Calculated properties

## hydroxylated α-Al2O3(0001) surface with 15.3 bridging OH groups per nm², band of the O-H stretch of hydrogen-bonded OH bonded to two Al (the higher in wavenumber of 2 such; one mode per cell) at the reacting site after the step O-H* + Hf(OMe)4 → O-Hf(OMe)3* + MeOH, 1.4 nm² cell
rev-vdW-DF2 results
remark: not checked against measurements; the product may have lower forms
IR band intensity per simulation cell (electric field along the surface normal): 260 km/mol